Task: estimate the r2SCAN+rVV10 result for SrDy3Si4 [Pmmn, #59].
Answer: ΔE_f -0.82 eV/atom

Task: estimate the r²SCAN result for K2PdSi5S12 [P4/nbm, #125].
Answer: bulk modulus K 15 GPa